- CuIn3As2Se2 (P-4m2), -3% uniaxial strain along [110]: PET-MAD-S 1.6 (machine-learned potential) volume per atom 26.3 A^3/atom
- Mg2ZnO3 (P-3m1), +1.2% biaxial strain in the (0001) plane: r²SCAN theoretical bandgap 3.79 eV